Simulation summary

At the r2SCAN+SOC level, trigonal AlLiRb2F6(11-20) surface (P-3m1, no. 164) (5.9 Å film) shows an electron affinity of 0.91 eV.

According to PBEsol, hexagonal VRbBr3(10-10) surface (P63/mmc, no. 194) (6.3 Å film) has an ionization energy of 2.59 eV.

At the PBEsol level, monoclinic Zr2HfNaO6 (Cm, no. 8) shows a density of states within about 0.4 eV of the Fermi level of 0.312 states/eV per atom.

According to r2SCAN, hexagonal ZnSrSi(11-20) surface (P63/mmc, no. 194) (8.5 Å film) has an electron affinity of 3.01 eV.

According to r2SCAN, tetragonal Pt2TaMg(110) surface (P4/mmm, no. 123) (10.1 Å film) has a calculated band gap of 0.00 eV.

According to HISS, a 2D form of rhombohedral SiC (R3m, no. 160) (2 layers) (remark: doubtful) has an electron affinity of 2.33 eV. In the lab, SiC (6H, P63mc) shows an electron affinity of 3.7 eV (300 K).

At the r2SCAN level, hexagonal VTa3N4 (P-6m2, no. 187) shows a formation energy of -1.30 eV/atom.

According to r2SCAN, the (100) surface of CoGa2 (I4/mmm) (7.9 Å film) has a density of states within about 0.2 eV of the Fermi level of 0.652 states/eV per atom.

At the rev-vdW-DF2 level, rhombohedral Cu2MgSe2(11-20) surface (R-3m, no. 166) (11.7 Å film) shows an ionization energy of 5.06 eV.

According to HSE06, a Sc substitutional on Y (ScY) (15-fold site) in hexagonal Y5As3 (P63/mcm, no. 193) (1 in 20) has a substitution energy of 0.37 eV.

According to r2SCAN, tetragonal SnIr2U2(100) surface (P4/mbm, no. 127) (7.6 Å film) (remark: doubtful) has a work function of 3.17 eV.

At the r2SCAN level, a W substitutional on Ti (WTi) (site 2 of 2) in rhombohedral Ti4ZrN2 (R-3m, no. 166) (1 in 16) shows a lattice constant a of 3.002 Å, a lattice constant c of 37.21 Å, a mean distance from the doped site to its 3 nearest neighbours of 2.094 Å and a change in volume per atom of -0.468 %.

At the r2SCAN level, monoclinic Bi3Ca2(110) surface (C2/m, no. 12) (12.0 Å film) shows a surface energy of 0.41 J/m2.

According to MS2, a neutral vacant Zr site (VZr) in a sheet of TiZr2S6 (27-atom cell) (remark: doubtful) has an ionization energy of 6.70 eV.

At the PBEsol level, monoclinic GaY2Ge2 (C2/m, no. 12) shows an elastic Debye temperature of 336.2 K.

According to HISS, a 2D form of trigonal Zr3S5Te (P31m, no. 157) (3 layers) has a calculated smallest direct gap of 2.189 eV.